First-principles data

the reaction RhCp(CO)* → Rh(CO)* + (Cp)* on Rh(111); r²SCAN+rVV10//rev-vdW-DF2 (remark: this method puts whole depositions too far uphill; the slab's lower magnetic state isn't used); energy of reaction with all species adsorbed separately: -0.05 eV
sandwich of non-crystalline Al2O3 between tungsten (110) slabs enriched in oxygen by 6.2 atoms per nm², O atom (bonded to 1 Al at 1.80 Å and 2 W at 2.04 to 2.05 Å; 1.7 Å into the amorphous Al2O3 from the electrode's outer plane) in a stack; LAK ΔSCF on r²SCAN geometries (remark: atoms' shifts narrowly missed their lab check; one small model of the interface; the stack has a lower, rebuilt form; the shift's zero is unsure by a few tenths of an eV); ΔEB(O 1s) relative to the a-Al2O3 average taken 3–5.5 Å from the metal electrode: -1.45 eV
dissociative ionization of gas-phase ZrCl4(NH3) by electron impact to give ZrCl3(NH3)⁺ + Cl + 2e⁻; ωB97M-V//ωB97X-D3(BJ) (remark: not checked against measurements); reaction threshold energy from thermochemistry at 0 K: 11.00 eV
reaction H2O* + O* → 2 OH* on Ru/Si-terminated CsCl-type RuSi(110); rev-vdW-DF2 (remark: this method missed its lab check); Ea relative to separately adsorbed reactants: 0.30 eV
the aqueous cleavage of the Si-N bond of Si(NH2)(OH)2-NHSiH3 (a cluster model of silicon nitride) by F⁻, 3 further explicit waters, etchant at 1 mol/L, associative path; DLPNO-CCSD(T)/CBS//B3LYP-D4 plus ωB97M-V/SMD solvation (remark: this method missed its lab check; ωB97M-V's Si-N barriers are far below those from measured etch rates); Gibbs free energy of activation ΔG‡ at 25 °C for the greatest climb from the reactants or any previously reached minimum: 72.7 kJ mol⁻¹; per-bond log10 TST rate (rate in s⁻¹) for 1 M etchant at T = 25 °C: 0.1
O vacancy in a TiN(001)/monoclinic HfO2(010)/TiN(001) stack, 2.2 Å from the terminating plane of the electrode at interface 2, local bonding 4 Hf + 1 Ti, density per area 9.4×10¹³ cm⁻²; PBEsol (remark: one site in one model; only its sign was checked against measurements); electron barrier shift (positive for an increase in effective work function): 0.05 eV
OH-functionalized amorphous SiO2 (4.1 groups/nm²), reaction O-H* + SiH2Me2 → O-SiHMe2* + H2 (first ligand exchange), in-plane supercell area of 1.45 nm²; HSE06-D3(BJ)//r²SCAN+rVV10 with a ωB97M-V cluster correction (remark: not checked against measurements; one patch of a glass that a learned potential made); ΔE_ads of the pre-reaction complex (negative when bound): -0.69 eV; reaction energy with reactants and products at infinite separation: -1.31 eV; reaction energy ΔEr before product desorption, referenced to the separated reactants: -1.37 eV; desorption energy of the gas-phase product: 0.05 eV
gaseous TaCl4(dmp), name: tetrachloro(3-dimethylaminopropyl)tantalum; ωB97M-V//ωB97X-D3(BJ); anion relaxation energy (E_relaxed − E_neutral geometry): -0.28 eV